{"compound": "WMo2Cr", "space_group": "P4/mmm, no. 123", "system": "(110) face, 4.3 Å film", "method": "DFT (PBEsol)", "N(E) within ~0.2 eV of E_F [states/eV per atom]": 1.076}
{"compound": "CaGaAl2", "space_group": "Pnma, no. 62", "method": "PET-OMAD-S (machine-learned potential)", "ΔE_f [eV per atom]": -0.31}
{"compound": "TiAuZnAl", "space_group": "P2/m, no. 10", "method": "r²SCAN+D3(BJ)-ATM", "cell volume per atom [A^3/atom]": 15.4}
{"compound": "Co2Ge", "space_group": "Pnma, no. 62", "method": "SOGGA", "calculated energy gap [eV]": 0.00, "measured": "Co2Ge (hexagonal, P63/mmc): band gap = 0 eV (metallic, no gap)"}
{"compound": "Ca3In4Ge2", "space_group": "P31m", "system": "neutral In vacancy (12-fold site), 27-atom cell", "method": "DFT (r2SCAN)", "mean radial displacement of the defect's first coordination shell (positive outward) [Å]": -0.055, "maximum host-atom displacement Δr_max [Å]": 0.291}
{"compound": "Ta3V2C5", "space_group": "C2/m", "system": "B substituting for C (next to 3 Ta and 3 V), 1 in 15", "method": "DFT (PBEsol)", "substitution energy [eV]": 0.13}
{"compound": "Mn3IrSi", "space_group": "P213", "system": "(001) surface, 12.5 Å film", "method": "DFT (PBEsol)", "remark": "doubtful", "net magnetization [μB per atom]": 0.94}
{"compound": "Sc2Cu2In", "space_group": "P4/mbm, no. 127", "method": "r²SCAN+SOC", "remark": "doubtful: the k-mesh, or the interpolation on it, may be too coarse", "N(E) within ~0.4 eV of E_F [states/eV per atom]": 0.650}
{"compound": "FeIn2S4", "space_group": "I-42m, no. 121", "system": "(101) face, 4.9 Å film", "method": "DFT (PBEsol)", "N(E) within ~0.2 eV of E_F [states/eV per atom]": 0.595, "spin polarisation of the electronic states near the Fermi level [%]": -100, "highest spin magnetic moment among all atomic sites [μB]": 3.091}
{"compound": "BaSr2Ca4", "space_group": "P3m1, no. 156", "system": "(11-20) face, 8.0 Å film", "method": "DFT (r2SCAN)", "work function [eV]": 2.56}
{"compound": "ZrCuSn", "space_group": "P63mc, no. 186", "system": "(11-20) face, 6.6 Å film", "method": "DFT (PBEsol)", "surface energy σ [J m-2]": 1.63}
{"compound": "SnGe5", "space_group": "Cmc21, no. 36", "system": "(100) face, 12.3 Å film, hydrogen-capped", "method": "DFT (PBEsol)", "electron affinity (EA) [eV]": 3.53}
{"compound": "SrCa4Bi2O2", "space_group": "Pmm2, no. 25", "method": "DFT (PBEsol)", "v_L (polycrystal) [km/s]": 4.250, "transverse elastic wave velocity in the polycrystal [km/s]": 2.459, "Θ_D (elastic) [K]": 279.5}
{"compound": "TaMo7N8", "space_group": "Cm, no. 8", "method": "DFT (PBEsol)", "N(E) within ~0.4 eV of E_F [states/eV per atom]": 0.423}
{"compound": "YIrPtSi2", "space_group": "P4/nmm, no. 129", "system": "(100) face, 4.1 Å film", "method": "r²SCAN+D3(BJ)-ATM", "remark": "doubtful: it includes the strain energy of another functional's geometry", "surface energy σ [J m-2]": 2.04}
{"compound": "PbMgAsO4Cl", "space_group": "C2/c, no. 15", "method": "hybrid DFT (HSE06)", "ΔE_f [eV per atom]": -1.58}
{"compound": "IrCo6Ni5", "space_group": "Immm", "method": "DFT (r2SCAN)", "net magnetization [μB per atom]": 1.31}
{"compound": "In3Ga5P2As6", "space_group": "P1, no. 1", "method": "DFT (r2SCAN)", "calculated maximum bandgap in the neighbourhood of the Fermi energy [eV]": 0.469, "calculated E_gap (HOMO-LUMO) [eV]": 0.469}
{"compound": "NbRu3Ni2Al4", "space_group": "Amm2", "method": "r²SCAN-L", "N(E) within ~0.2 eV of E_F [states/eV per atom]": 0.518}
{"compound": "Cd2ZnSeTe2", "space_group": "Cm, no. 8", "system": "(010) face, 6.6 Å film", "method": "DFT (PBEsol)", "VBM depth below vacuum [eV]": 5.38}
{"compound": "Y2CuGe6", "space_group": "Amm2", "system": "(010) surface, 8.0 Å film", "method": "BEEF-vdW", "work function [eV]": 4.25}
{"compound": "NiAu2Zn", "system": "(110) film, about 8 Å thick", "method": "hybrid DFT (HSE06)", "work function [eV]": 4.76}
{"compound": "YCu4In", "space_group": "F-43m, no. 216", "method": "hybrid DFT (HSE06)", "calculated E_gap (HOMO-LUMO) [eV]": 0.000}
{"compound": "Ca2PdAl3", "space_group": "R-3m", "system": "neutral Ca vacancy, 24-atom cell, from the pure elements", "method": "optB88-vdW", "formation enthalpy [eV]": 1.81}